Simulation summary

HSE06//r2SCAN+rVV10 gives the β-Si$_{3}$N$_{4}$(10-10) surface with NH$_{2}$ and NH densities of 4.5 and 4.5 per nm², after 1.5 HCl per nm² were adsorbed (periodic surface cell, 1.32 nm² in area) a vacuum level offset between the modified and unmodified surfaces (modified minus unmodified), referenced to the bulk-like region of the slab of 0.91 eV. r2SCAN+rVV10 predicts that fluorinated anatase-phase TiO$_{2}$(001) with 4.7 nm⁻² terminal F, after adsorbing 6.2 nm⁻² of HF (periodic surface cell, 1.28 nm² in area) (remark: a rebuilt layer, which a real surface needn't reach) has a vacuum level offset between the modified and unmodified surfaces (modified minus unmodified), referenced to the bulk-like region of the slab of -0.45 eV. r2SCAN+rVV10 predicts that GaN(0001) with 75% of the surface Ga atoms terminated by OH and 25% by H$_{2}$O, after adsorption of 1.0 HF/nm² (periodic surface cell, 1.05 nm² in area) (remark: a rebuilt layer, which a real surface needn't reach; the polar slab has an unscreened field; the starting surface has a lower form) has a vacuum level offset between the modified and unmodified surfaces (modified minus unmodified), referenced to the bulk-like region of the slab of 0.53 eV. r2SCAN+rVV10 predicts that pristine 4H-SiC(11-20) slab after HF adsorption at 7.5 per nm² (periodic surface cell, 1.07 nm² in area) (remark: this method missed its lab check on level shifts) has a vacuum level offset between the modified and unmodified surfaces (modified minus unmodified), referenced to the bulk-like region of the slab of 0.37 eV. rev-vdW-DF2//r2SCAN+rVV10 predicts that the clean rutile GeO$_{2}$(110) surface after O → 2 F exchange at 0.9 O sites per nm² (periodic surface cell, 1.07 nm² in area) (remark: sensitive to the slab's thickness) has a vacuum level offset between the modified and unmodified surfaces (modified minus unmodified), referenced to the bulk-like region of the slab of 0.23 eV. rev-vdW-DF2//r2SCAN+rVV10 gives diamond(111), with one H on each top C atom, after adsorbing 2.3 H per nm² (0.88 nm² cell) (remark: a rebuilt layer, which a real surface needn't reach; r2SCAN+rVV10 missed its lab check on level shifts) a vacuum level offset between the modified and unmodified surfaces (modified minus unmodified), referenced to the bulk-like region of the slab of -0.09 eV. RPBE//r2SCAN+rVV10 gives Ge(100)-(2×1) with one OH and one H on each dimer, all OH on the same side of the dimer row, after replacing 2.3 OH per nm² by Cl (periodic surface cell, 1.28 nm² in area) (remark: r2SCAN+rVV10 missed its lab check on level shifts) a vacuum level offset between the modified and unmodified surfaces (modified minus unmodified), referenced to the bulk-like region of the slab of 0.68 eV. rev-vdW-DF2//r2SCAN+rVV10 gives initially bare Si(111), with adatoms and rest atoms (2×2), after adsorbing 2.6 Br per nm² (1.53 nm² cell) (remark: r2SCAN+rVV10 missed its lab check on level shifts) a vacuum level offset between the modified and unmodified surfaces (modified minus unmodified), referenced to the bulk-like region of the slab of 0.30 eV. HSE06//r2SCAN+rVV10 predicts that Br adsorbed on clean InP(110), coverage 16.3 nm⁻² (periodic surface cell, 1.47 nm² in area) (remark: a lower structure may exist; a rebuilt layer, which a real surface needn't reach; r2SCAN+rVV10 missed its lab check on level shifts) has a vacuum level offset between the modified and unmodified surfaces (modified minus unmodified), referenced to the bulk-like region of the slab of 1.55 eV. RPBE//r2SCAN+rVV10 predicts that bixbyite-type Y$_{2}$O$_{3}$(111) with 4.6 HBr per nm² adsorbed on the clean surface (periodic surface cell, 1.94 nm² in area) (remark: a rebuilt layer, which a real surface needn't reach) has a vacuum level offset between the modified and unmodified surfaces (modified minus unmodified), referenced to the bulk-like region of the slab of 1.04 eV. HSE06//r2SCAN+rVV10 predicts that a rearranged form of hydroxylated tetragonal SrTiO3(001), SrO-ended, with OH that bridge two Sr and lattice OH, after adsorbing 0.8 HF per nm² (1.21 nm² cell) (remark: a rebuilt layer, which a real surface needn't reach) has a vacuum level offset between the modified and unmodified surfaces (modified minus unmodified), referenced to the bulk-like region of the slab of 0.08 eV. HSE06//r2SCAN+rVV10 gives bare HfO$_{2}$(001) (monoclinic, rearranged, 11.4 HBr adsorbed per nm²) (periodic surface cell, 1.05 nm² in area) (remark: a rebuilt layer, which a real surface needn't reach) a vacuum level offset between the modified and unmodified surfaces (modified minus unmodified), referenced to the bulk-like region of the slab of 0.39 eV. rev-vdW-DF2//r2SCAN+rVV10 gives initially bare GaAs(110), after adsorbing 2.2 HCl per nm² (1.35 nm² cell) (remark: r2SCAN+rVV10 missed its lab check on level shifts) a vacuum level offset between the modified and unmodified surfaces (modified minus unmodified), referenced to the bulk-like region of the slab of 0.65 eV. rev-vdW-DF2//r2SCAN+rVV10 predicts that MgO(111) (hydroxylated, initial bridging OH: 13.1 nm⁻², HCl adsorbed: 4.4 nm⁻²) (periodic surface cell, 0.92 nm² in area) (remark: a rebuilt layer, which a real surface needn't reach) has a vacuum level offset between the modified and unmodified surfaces (modified minus unmodified), referenced to the bulk-like region of the slab of 3.28 eV. HSE06//r2SCAN+rVV10 predicts that initially clean monoclinic ZrO$_{2}$(-111) with 6.8 × 10¹⁴ O atoms per cm² replaced, each by 2 Br atoms (periodic surface cell, 1.33 nm² in area) (remark: a rebuilt layer, which a real surface needn't reach) has a vacuum level offset between the modified and unmodified surfaces (modified minus unmodified), referenced to the bulk-like region of the slab of 1.77 eV. rev-vdW-DF2//r2SCAN+rVV10 gives initially bare hexagonal La2O3(0001), after adsorbing 5.8 HF per nm² (1.20 nm² cell) (remark: a rebuilt layer, which a real surface needn't reach) a vacuum level offset between the modified and unmodified surfaces (modified minus unmodified), referenced to the bulk-like region of the slab of -1.48 eV. HSE06//r2SCAN+rVV10 predicts that hydroxylated α-Al2O3(1-102), with 4.1 terminal OH and 4.1 bridging OH per nm², after adsorbing 4.9 HF per nm² (1.22 nm² cell) (remark: the starting surface has a lower form) has a vacuum level offset between the modified and unmodified surfaces (modified minus unmodified), referenced to the bulk-like region of the slab of 0.72 eV. RPBE//r2SCAN+rVV10 predicts that a rearranged surface-fluorinated wz-ZnO(10-10) slab bearing F, with HF adsorbed at an areal density of 6.0 nm⁻² (periodic surface cell, 1.34 nm² in area) (remark: a rebuilt layer, which a real surface needn't reach) has a vacuum level offset between the modified and unmodified surfaces (modified minus unmodified), referenced to the bulk-like region of the slab of -0.53 eV. HSE06//r2SCAN+rVV10 predicts that reconstructed SiO$_{2}$ (α-cristobalite) (101) with NH$_{2}$, after adsorbing 3.7 HF per nm² (periodic surface cell, 1.63 nm² in area) (remark: the surface is metastable, as it has a lower form) has a vacuum level offset between the modified and unmodified surfaces (modified minus unmodified), referenced to the bulk-like region of the slab of 0.42 eV.